First-principles data

triclinic ordered KSbS0.5TeSe0.5 [P1, No. 1]; mBEEF (remark: doubtful: it includes the strain energy of another functional's geometry); energy of mixing from K2Sb2SSe3 and K2Sb2STe3 in the P1 structure: 15.10 meV/atom